[vdW-DF] CoAgSn2 (P-3m1): θD from the mean sound velocity = 212.8 K
[GFN1-xTB (tight binding)] Sn2Si5C (I-4), (001) biaxial strain, ε = +1.2%: cell volume per atom = 20.4 Å3/atom
[DFT-PBEsol] Sc3InGaN5 (Imm2), (001) biaxial strain, ε = -3%: cell volume per atom = 10.7 Å3/atom
[WC] PtAsS (P213): density of electronic states g(E) within roughly 0.4 eV on either side of the Fermi level = 0.471 states/eV per atom
[LDA (VWN)] hexagonal ZrO, (0001) biaxial strain, ε = +1.5%: density of electronic states g(E) within roughly 0.2 eV on either side of the Fermi level = 0.077 states/eV per atom
[DD-r2SCANH] LaTaO4 (Pbca), (001) biaxial strain, ε = -2.4%: computed electronic band gap = 5.00 eV
[DFT-r2SCAN] BaMgSi (P6_3/mmc): min. optical phonon freq. at Γ (imag. as negative) = 64.21 1/cm
[DFT-r2SCAN] W3Co2Al3 (P-62m), (11-20) biaxial strain, ε = +2.4%: cell volume per atom = 14.6 Å3/atom
[DFT-r2SCAN] Sb2SeS2, atomically thin sheet, both in-plane lattice constants changed by -1.5%: electron effective mass = 0.22 m_e
[DFT-r2SCAN] In2TiF6 (P-3m1): computed smallest direct gap = 2.716 eV
[DFT-r2SCAN] PuIn3 (P4/mmm) (remark: not the ground state): net magnetization = 0.00 μB/atom
[DFT-HSE06] Ca8Te3SeF8 (C2/m), at the lattice parameters of Ca8Te3SeH8: computed electronic band gap = 2.61 eV